| compound | space group | system | method | remark | result |
|---|---|---|---|---|---|
| BaGd2ZnO5 | Pnma | at 600 K | r2SCAN | - | phonon thermal conductivity along the a axis 1.5 W m⁻¹ K⁻¹; b-direction phonon thermal conductivity k_ph 2.1 W m⁻¹ K⁻¹; lattice thermal conductivity along the c axis 1.6 W m⁻¹ K⁻¹ |
| Sr5B3O9Cl | No. 20 | - | r2SCAN | signs depend on the cell's orientation | nonlinear optical coefficient d14 -0.54 pm/V |